Simulation summary

1. Sn$_5$Au$_4$ (space group I4/m, tetragonal): PBEsol magnetization M 0.00 Bohr magnetons per atom
2. ZnTi$_2$B$_2$ (space group P4/mbm, tetragonal): r²SCAN magnetization M 0.00 Bohr magnetons per atom